DFT results

Q: What does RPBE give for a 3-atom W cluster on bare WC(0001), ending in W (lowest-lying isomer found, unreacted with the support) (remark: the same calculation in r2SCAN+rVV10 missed its lab check)?
A: The energy gain per atom on clustering of isolated adatoms (positive if clustering is favorable) is 0.35 eV, the detachment energy of one atom to an isolated adatom is 0.65 eV, the formation energy per atom with respect to bulk metal is 1.65 eV and the average binding energy per atom of the supported cluster, free-atom reference (positive = bound) is 6.00 eV.

Q: What does rev-vdW-DF2 give for a 4-atom Al cluster on monolayer MoS2 (lowest form found, unreacted with the surface) (remark: the same calculation in r2SCAN+rVV10 missed its lab check)?
A: The energy gain per atom on clustering of isolated adatoms (positive if clustering is favorable) is 0.57 eV, the detachment energy of one atom to an isolated adatom is 1.34 eV, the formation energy per atom with respect to bulk metal is 1.26 eV, the average binding energy per atom of the supported cluster, free-atom reference (positive = bound) is 2.09 eV and the fragmentation energy into adsorbed clusters of 2 and 2 atoms is 1.59 eV.

Task: estimate the r2SCAN+rVV10 result for a 2-atom Au cluster on bare GaAs(110) (lowest form found, unreacted with the surface) (remark: this method missed its lab check).
Answer: energy gain per atom on clustering of isolated adatoms (positive if clustering is favorable) 0.48 eV, detachment energy of one atom to an isolated adatom 0.96 eV, formation energy per atom with respect to bulk metal 0.87 eV and average binding energy per atom of the supported cluster, free-atom reference (positive = bound) 2.95 eV

Q: What does rev-vdW-DF2 give for Pt_6 on clean monoclinic HfO$_2$($\bar{1}$11) (lowest-lying isomer found, unreacted with the support) (remark: the same calculation in r2SCAN+rVV10 missed its lab check; rests on an intact structure that is metastable against reacting with the surface)?
A: The energy gain per atom on clustering of isolated adatoms (positive if clustering is favorable) is 1.29 eV, the detachment energy of one atom to an isolated adatom is 1.31 eV, the formation energy per atom with respect to bulk metal is 1.56 eV, the fragmentation energy into adsorbed clusters of 4 and 2 atoms is 1.70 eV and the fragmentation energy into adsorbed clusters of 3 and 3 atoms is 1.37 eV.

Q: What does RPBE give for 4-atom Ru cluster on the unpassivated (001) surface of β-Mo$_2$N-type tetragonal W$_2$N (lowest-lying isomer found, unreacted with the support) (remark: the same calculation in r2SCAN+rVV10 missed its lab check; rests on an intact structure that is metastable against reacting with the surface; the surface is metastable, as it has a lower form)?
A: The energy gain per atom on clustering of isolated adatoms (positive if clustering is favorable) is 0.03 eV, the detachment energy of one atom to an isolated adatom is 0.49 eV, the formation energy per atom with respect to bulk metal is 0.83 eV, the average binding energy per atom of the supported cluster, free-atom reference (positive = bound) is 5.15 eV and the fragmentation energy into adsorbed clusters of 2 and 2 atoms is 1.37 eV.

Q: What does rev-vdW-DF2 give for a cluster of 2 Ni atoms on adsorbate-free Ge(100) in the p(2×2) buckled-dimer reconstruction (putative global minimum, including any reaction with the surface) (remark: the same calculation in r2SCAN+rVV10 missed its lab check; an atom lies within the surface; it reacts with the surface, and a lower structure may well be missing)?
A: The energy gain per atom on clustering of isolated adatoms (positive if clustering is favorable) is 0.40 eV and the formation energy per atom with respect to bulk metal is 0.32 eV.

Q: What does r2SCAN+rVV10 give for a 6-atom Rh nanocluster on a bare rutile TiO$_2$(110) support (lowest-lying isomer found, unreacted with the support) (remark: this method missed its lab check; depends on the slab's thickness)?
A: The energy gain per atom on clustering of isolated adatoms (positive if clustering is favorable) is 1.21 eV, the formation energy per atom with respect to bulk metal is 1.93 eV, the average binding energy per atom of the supported cluster, free-atom reference (positive = bound) is 3.86 eV, the fragmentation energy into adsorbed clusters of 4 and 2 atoms is 1.89 eV and the fragmentation energy into adsorbed clusters of 3 and 3 atoms is 2.35 eV.

Task: estimate the PBEsol result for 3-atom Bi cluster on the Cu(100) surface (lowest-lying isomer found, unreacted with the support) (remark: the same calculation in r2SCAN+rVV10 missed its lab check).
Answer: energy gain per atom on clustering of isolated adatoms (positive if clustering is favorable) 0.10 eV, detachment energy of one atom to an isolated adatom 0.06 eV and average binding energy per atom of the supported cluster, free-atom reference (positive = bound) 3.76 eV